Within a constant relaxation time in r²SCAN with spin-orbit coupling, Cu2GeSe2S (Cc, No. 9) (temperature: 300, doping: 20) is found to have a constant-relaxation-time thermoelectric power for 10²⁰ electrons/cm³ at room temperature of -82 uV/K and a CRTA Seebeck coefficient α at a p-type carrier density of 10²⁰ cm⁻³ and 300 K of 147 uV/K.
Within a constant relaxation time in r²SCAN with spin-orbit coupling, stannite Cu2ZnSiTe4 (I-42m, No. 121) (temperature: 300, doping: 20) is found to have a constant-relaxation-time thermoelectric power for 10²⁰ electrons/cm³ at room temperature of -63 uV/K and a CRTA Seebeck coefficient α at a p-type carrier density of 10²⁰ cm⁻³ and 300 K of 93 uV/K.